Simulation summary

Task: estimate the r2SCAN+SOC result for InZn$_{2}$AsO$_{6}$ (space group #15).
Answer: valence spin splitting 0.00 meV, valence spin splitting coefficient α 0.00 eV Å, conduction spin splitting 0.00 meV and conduction spin splitting coefficient α 0.00 eV Å

Q: What does r²SCAN give for AuAgBa$_{4}$ (space group #123)?
A: The site moments (Ag) is -0.05 μB and the site moments (Au) is 0.12 μB.